1. rhombohedral Cs2BrClF12 (R-3, #148): r²SCAN+rVV10 (remark: doubtful) electron effective mass 6.35 m₀
2. Sr2CaPbSe4 (P2/m): DFT-HSE06 electron effective mass 0.30 m₀
3. Bi2Ti2O7 (C2/m): DFT-PBEsol electron effective mass 0.74 m₀
4. monoclinic ordered LaTa0.5Nb0.5O4 (C2, #5): DFT-HSE06 (remark: doubtful) electron effective mass 1.14 m₀
5. tetragonal KHI2 (I4/mcm, #140): DFT-r2SCAN electron effective mass 0.77 m₀
6. rhombohedral CsIF6 (R-3, #148): AM05 electron effective mass 2.56 m₀
7. monoclinic BiAs5Sb2Se4Te8 (Pm, #6): MGGAC electron effective mass 0.21 m₀
8. orthorhombic Sr2K2STe2 (Immm, #71): DFT-HSE06 electron effective mass 0.27 m₀
9. SnSi3Se8 (C2): DFT-r2SCAN (remark: doubtful) electron effective mass 0.43 m₀
10. monoclinic Sc2Te3 (P2_1/m, #11): MS1 (remark: doubtful) electron effective mass 0.61 m₀
11. YBi5Sc2O12 (P1): DFT-r2SCAN electron effective mass 1.28 m₀
12. 4H-AgI, 2D slab, 4L: rVV10 electron effective mass 0.23 m₀
13. tetragonal SnRb2BrCl5 (I4mm, #107): DFT-HSE06 electron effective mass 0.51 m₀
14. Ag3Zn6Ga2BO12 (I222): DFT-r2SCAN electron effective mass 0.22 m₀
15. Li2HfCl6 (R-3): DFT-PBEsol (remark: doubtful) electron effective mass 2.68 m₀
16. monoclinic Mg3SrBa2O6 (C2, #5): WC electron effective mass 0.38 m₀